First-principles data

Calculations on the reaction O-H* + Ru(EtCp)2 → O-Ru(EtCp)* + EtCpH (Ru(EtCp)2 = bis(ethylcyclopentadienyl)ruthenium) at a full inhibitor layer of butyl(dimethylamino)dimethylsilane (bound by SiMe2(nBu)(NMe2) + H* → SiC6H15* + C2H7N; 0.7 per nm²) on methylated amorphous SiO2 (a model of SiOCH), with 2.8 Si-CH3 and 1.4 OH per nm² (1.45 nm² cell, gas at 10 Pa) with transition-state theory on r2SCAN+rVV10 (remark: not checked against measurements; one patch of a glass that a learned potential made; the slab may have a lower form; with estimated vibrations) yield an Arrhenius activation energy referenced to the adsorbed state at 250 °C of 2.58 eV, a log10(ν / s⁻¹) of the reaction out of the adsorbed state at 250 °C of 13.2, a log10 of the first-order rate constant for reaction of the adsorbed species, in s⁻¹, at 250 °C of -11.7, a log10(k_rev/s⁻¹) at 250 °C of 6.7, an Arrhenius activation energy for desorption of the gaseous product at 250 °C of 1.53 eV and a base-10 logarithm of the Arrhenius A factor for release of the gaseous product from the surface, in s⁻¹, at 250 °C of 19.2.